Computed values

gaseous Ni(CO)3(NCMe), name: (acetonitrile)tricarbonylnickel by PBE0-D3(BJ)//ωB97X-D3(BJ) (remark: not checked against measurements; the double hybrid and the other functionals disagree; the ion may have a lower form) → electron affinity (adiabatic, anion in loosely held pieces) 1.05 eV